{"compound": "dehydrated amorphous SiO2 with 1.4 free OH groups per nm² and strained, exposed Si atoms", "system": "reaction O-H* + SiMe3(NMe2) → O-SiMe3* + HNMe2 (SiMe3(NMe2) = (dimethylamino)trimethylsilane), lateral cell area: 1.45 nm²", "method": "ωB97M-V//r2SCAN+rVV10", "remark": "r2SCAN+rVV10 missed its lab check on barriers; one patch of a glass that a learned potential made; the slab has a lower form", "Ea from the adsorbed state [eV]": 1.43, "transition-state energy referenced to the reactants at infinite separation [eV]": -0.50}
{"compound": "amorphous sp²-BN", "system": "reaction B-N + NH3 → B-NH2 + H-N of one molecule with one B-N bond, at the bond with the lowest-energy activated complex found", "method": "PBE0-D3(BJ) on r2SCAN+rVV10 geometries", "remark": "barely checked against measurements; the glass is a bond-switching model; probably about 0.2 eV too low, to judge by coupled cluster on molecules", "barrier height from the molecule's lowest-energy configuration adjacent to the bond [eV]": 0.25}
{"compound": "otherwise adsorbate-free Si(001)-2×1 at −3.0% in-plane strain", "system": "reaction GeH3* → GeH2* + H* (decomposition of an adsorbed fragment; the group's H moves to a surface Si atom that is two bonds from its site, and its Ge atom bonds to a surface Si atom that is bonded to its site) at the two atoms of one dimer (Si-GeH3 and Si-H), 2.22 nm² slab cell", "method": "HSE06-D3(BJ)//r2SCAN+rVV10", "remark": "r2SCAN+rVV10 missed its lab check on barriers; a bare dimer is flat rather than buckled in some state; a state with two lone dangling bonds may have a lower, spin-polarized form", "Ea [eV]": 0.82, "reverse reaction barrier [eV]": 0.83}
{"compound": "adsorbate-free Ge(100) reconstructed p(2×2) with buckled dimers", "system": "reaction MoO2Cl2 → MoO2Cl* + Cl* (dissociative adsorption), 1.28 nm² slab cell", "method": "HSE06-D3(BJ)//r2SCAN+rVV10", "remark": "r2SCAN+rVV10 missed its lab check on barriers", "activation barrier from the adsorbed state [eV]": 0.24, "apparent barrier referenced to separated reactants [eV]": -1.41, "reverse reaction barrier [eV]": 0.68}
{"compound": "amorphous Al2O3 with 7.2 OH per nm²", "system": "reaction MoCp2H2 → MoH(C5H5)2* + H* (MoCp2H2 = bis(cyclopentadienyl)dihydridomolybdenum), 1.11 nm² cell", "method": "rev-vdW-DF2//r2SCAN+rVV10", "remark": "r2SCAN+rVV10 missed its lab check on barriers; one patch of a glass that a learned potential made; the slab has a lower form", "Ea from the adsorbed state [eV]": 1.98, "transition-state energy referenced to the reactants at infinite separation [eV]": 0.98}
{"compound": "Si0.5Ge0.5(100)-(2×1) with one F per dimer atom", "system": "etch step (*Si)2(*SiF)GeF → the surface without it + GeF2(g) (GeF2 leaving, with its neighbour's F), 1.22 nm² cell, Ge site starting with one 1.74 Å bond to F and 2.40, 2.41 and 2.46 Å bonds to Si", "method": "RPBE//r2SCAN+rVV10", "remark": "r2SCAN+rVV10 missed its lab check on barriers; for the first to leave a perfect terrace; one random arrangement of the alloy; the products lie above the transition state; the saddle covers only part of the step", "Ea [eV]": 1.83}
{"compound": "AlN(10-10), with one NH2 on each top Al and one H on each top N", "system": "reaction N-AlMe2* + NH2 → N-AlMe(CH2)* + NH3 (hydrogen abstraction by a radical; following N-H* + AlMe3 → N-AlMe2* + CH4; the grafted Al is bonded to one N and one NH2 of the surface), 0.93 nm² cell", "method": "rev-vdW-DF2//r2SCAN+rVV10", "remark": "not checked against measurements", "Ea (from the adsorbed state) [eV]": 0.01, "E(TS) − E(separated reactants) [eV]": -0.18, "Ea,rev (from adsorbed products) [eV]": 0.56, "largest energy rise from any state to any later state along the reaction coordinate, including product desorption [eV]": 0.19}
{"compound": "SiN:H (Si-rich, amorphous, H content 13 at.%, model Si52N56H16)", "system": "reaction Si-H + H2O → Si-OH + H2 of one molecule with one Si-H bond, at the bond with the lowest-energy activated complex found", "method": "r2SCAN+rVV10", "remark": "barely checked against measurements; the glass is a bond-switching model; probably about 0.2 eV too low, to judge by coupled cluster on molecules", "barrier height from the molecule's lowest-energy configuration adjacent to the bond [eV]": 0.67}
{"compound": "fluorinated (111) facet of bixbyite In2O3 carrying 3.4 F per square nanometre", "system": "ligand transfer F* + Si(CH3)3(NMe2) → NMe2* + SiF(CH3)3, which hands NMe2 to a top In atom (originally bonded to 3 O and 3 F), lateral cell area of 1.78 nm²", "method": "RPBE//r2SCAN+rVV10", "remark": "r2SCAN+rVV10 missed its lab check on barriers; a higher saddle may lie on the way; the barrier may be largely the molecule's release from another site", "intrinsic activation energy (relative to the adsorbed reactant) [eV]": 2.15, "energy of the TS referenced to the separated reactants [eV]": 2.69, "Ea,rev (from the adsorbed products) [eV]": 0.92}
{"compound": "amorphous MoO3 with 4.1 OH per nm² (a model of molybdenum's native oxide)", "system": "reaction O-H* + hexyne → O-(hexyne·H)* (hexyne = 3-hexyne), 1.46 nm² cell", "method": "rev-vdW-DF2//r2SCAN+rVV10", "remark": "r2SCAN+rVV10 missed its lab check on barriers; one patch of a glass that a learned potential made", "Ea from the adsorbed state [eV]": 0.72, "transition-state energy referenced to the reactants at infinite separation [eV]": 0.22}
{"compound": "Ru(0001) with 1.0 F/nm² on the terrace", "system": "etch step *RuO3 + *F → RuO3F(g) (the Ru is an adatom, and takes F from the terrace), lateral cell area of 1.01 nm²", "method": "rev-vdW-DF2//r2SCAN+rVV10", "remark": "not checked against measurements; other bonds change too", "Ea [eV]": 0.41}
{"compound": "β-Si3N4(0001) surface with 6.0 NH2/nm² and 6.0 NH/nm²", "system": "reaction N-H* + SiHCl3 → N-SiCl3* + H2 (first ligand exchange), periodic cell with a 1.50 nm² cross section", "method": "HSE06-D3(BJ)//r2SCAN+rVV10 with a CCSD(T) cluster correction", "remark": "r2SCAN+rVV10 missed its lab check on barriers", "Ea (from the adsorbed state) [eV]": 1.49, "E(TS) − E(separated reactants) [eV]": 0.80, "Ea,rev (from adsorbed products) [eV]": 2.07, "largest energy rise from any state to any later state along the reaction coordinate, including product desorption [eV]": 1.49}
{"compound": "HfF4(100) with a single HfF4 unit added", "system": "ligand transfer F* + SiCl4 → Cl* + SiFCl3, which hands Cl to the added Hf atom (originally bonded to 6 F), lateral cell area of 1.52 nm²", "method": "ωB97M-V//r2SCAN+rVV10", "remark": "r2SCAN+rVV10 missed its lab check on barriers", "intrinsic activation energy (relative to the adsorbed reactant) [eV]": 0.72, "energy of the TS referenced to the separated reactants [eV]": 0.08, "Ea,rev (from the adsorbed products) [eV]": 0.83, "maximum energy climb along the path through desorption, from any state to a later one [eV]": 0.72}
{"compound": "a-TiO2 slab with 4.1 surface OH per nm²", "system": "reaction O-H* + MoO2(acac)2 → O-MoO2(acac)* + Hacac (MoO2(acac)2 = bis(acetylacetonato)dioxomolybdenum), lateral cell area: 1.46 nm²", "method": "r2SCAN+rVV10", "remark": "this method missed its lab check on barriers; a lower path may exist; a lower, reacted state exists; one patch of a glass that a learned potential made; the saddle may be that of another motion", "Ea from the adsorbed state [eV]": 0.88}
{"compound": "monoclinic ZrO2(-111) ALD starting surface with 4.5 bridging hydroxyls (OH) per nm²", "system": "reaction (O)2Zr(NMe2)2* + H2O → (O)2Zr(NMe2)(OH)* + HNMe2 (co-reactant's ligand exchange; following O-H* + Zr(NMe2)4 → O-Zr(NMe2)3* + HNMe2 and then O-H* + O-Zr(NMe2)3* → (O)2Zr(NMe2)2* + HNMe2; the grafted Zr is bonded to four O of the surface), 1.33 nm² slab cell", "method": "RPBE//r2SCAN+rVV10", "remark": "r2SCAN+rVV10 missed its lab check on barriers; a higher saddle may lie on the way; the saddle covers only a later part of the step", "ΔE‡ (from the start of the path) [eV]": 0.33, "apparent barrier referenced to separated reactants [eV]": -0.54, "reverse barrier from an intermediate [eV]": 0.29, "overall barrier height, largest energy difference between any state and a later, higher one, counting desorption [eV]": 0.65}
{"compound": "a-Ta2O5 slab with 4.7 surface OH per nm²", "system": "reaction O-H* + Hf(MeCp)2Me(OMe) → O-Hf(MeCp)2(OMe)* + CH4 (Hf(MeCp)2Me(OMe) = methoxo(methyl)bis(methylcyclopentadienyl)hafnium), lateral cell area: 1.27 nm²", "method": "r2SCAN+rVV10", "remark": "this method missed its lab check on barriers; one patch of a glass that a learned potential made; the adsorbed molecule has a nearly broken bond; the slab has a lower form", "Ea from the adsorbed state [eV]": 0.56}
{"compound": "a-HfO2 slab with 6.7 surface OH per nm²", "system": "reaction O-H* + Hf(MeCp)2Me2 → O-Hf(MeCp)Me2* + MeCpH (Hf(MeCp)2Me2 = dimethylbis(methylcyclopentadienyl)hafnium), lateral cell area: 1.19 nm²", "method": "r2SCAN+rVV10", "remark": "this method missed its lab check on barriers; a lower path may exist; crowded by its periodic images; one patch of a glass that a learned potential made", "Ea from the adsorbed state [eV]": 1.36, "transition-state energy referenced to the reactants at infinite separation [eV]": -0.05}
{"compound": "clean Cu(111)", "system": "reaction OctSH → C8H17S* + H* (by S-H scission; OctSH = 1-octanethiol), lateral cell area: 1.48 nm²", "method": "optB88-vdW//r2SCAN+rVV10", "remark": "r2SCAN+rVV10 missed its lab check on barriers", "Ea from the adsorbed state [eV]": 0.63, "transition-state energy referenced to the reactants at infinite separation [eV]": -0.83}
{"compound": "defective α-AlF3(01-12) surface with one AlF3 added as an ad-unit", "system": "ligand transfer F* + Si(CH3)4 → CH3* + SiF(CH3)3, which hands CH3 to the added Al atom (originally bonded to 5 F), lateral cell area of 1.92 nm²", "method": "r2SCAN+rVV10", "remark": "this method missed its lab check on barriers; a higher saddle may lie on the way; the barrier may be largely the molecule's release from another site", "intrinsic activation energy (relative to the adsorbed reactant) [eV]": 1.57, "energy of the TS referenced to the separated reactants [eV]": 0.65, "Ea,rev (from the adsorbed products) [eV]": 1.66}
{"compound": "H-covered InP(001)-2×2", "system": "reaction Al(CH3)3(g) + H* → Al(CH3)2* + CH4(g) (exchange with a surface group; the molecule's C atom bonds to the surface group's H atom, and the rest of the molecule stays on the surface) at a surface P atom, one hydrogen bonded to each dimer, in-plane cell area 1.39 nm²", "method": "r2SCAN+rVV10", "remark": "not checked against measurements", "activation barrier from the adsorbed state [eV]": 0.88, "apparent barrier referenced to separated reactants [eV]": -0.23, "activation energy of the reverse reaction starting from the adsorbed products [eV]": 0.95}